Task: estimate the PBEsol result for WTiCSi (space group R3m).
Answer: enthalpy of formation -0.41 eV per atom

Task: estimate the r2SCAN+rVV10 result for Hf2SnO6 (space group P-3m1, #164) (remark: doubtful: it includes the strain energy of another functional's geometry).
Answer: enthalpy of formation -3.20 eV per atom

Q: What does SevenNet-l3i5 (machine-learned potential) give for ScSbSeTe2 (space group R3m, #160) (remark: doubtful: it includes the strain energy of another functional's geometry)?
A: The enthalpy of formation is -0.75 eV per atom.

Task: estimate the r2SCAN+D3(BJ)-ATM result for HfPt3SSe7 (space group Pm) (remark: doubtful: it relaxed to a cell whose proportions differ from the given one's by over 8%).
Answer: enthalpy of formation -0.69 eV per atom

Task: estimate the LAK result for CaMg2Sb2 (space group P-3m1) (remark: doubtful: it includes the strain energy of another functional's geometry).
Answer: enthalpy of formation -0.71 eV per atom

Task: estimate the SevenNet-0 (machine-learned potential) result for ZnIn6SiN8 (space group P3m1, #156).
Answer: enthalpy of formation -0.10 eV per atom

Q: What does LDA give for Ir2Cu (space group P4/mmm, #123) (remark: doubtful: it includes the strain energy of another functional's geometry)?
A: The enthalpy of formation is 0.91 eV per atom.

Q: What does PBE give for MnNiAgGa (space group P4mm)?
A: The enthalpy of formation is -0.01 eV per atom.

Q: What does r2SCAN give for V3GeTe5Se (space group Fmm2, #42) (remark: doubtful: it includes the strain energy of another functional's geometry)?
A: The enthalpy of formation is -0.28 eV per atom.

Q: What does r2SCAN give for TaVS5 (space group I4mm, #107)?
A: The enthalpy of formation is -0.51 eV per atom.

Task: estimate the r2SCAN+D3(BJ)-ATM result for InSbTe3 (space group C2/m, #12) (remark: doubtful: it includes the strain energy of another functional's geometry).
Answer: enthalpy of formation -0.15 eV per atom

Task: estimate the RPBE result for Ga3YN4 (space group P-43m, #215) (remark: doubtful: it includes the strain energy of another functional's geometry).
Answer: enthalpy of formation -0.42 eV per atom

Task: estimate the PBEsol result for Li4CaCdGe2 (space group R-3m, #166).
Answer: enthalpy of formation -0.37 eV per atom

Task: estimate the LDA result for IrCo3Si4 (space group R3, #146) (remark: doubtful: it includes the strain energy of another functional's geometry).
Answer: enthalpy of formation -0.73 eV per atom

Task: estimate the vdW-DF result for Ge4SSe3 (space group P4/mmm, #123).
Answer: enthalpy of formation -0.28 eV per atom

Task: estimate the PBE+U result for NaMn4AgO8 (space group Pc, #7).
Answer: enthalpy of formation -1.77 eV per atom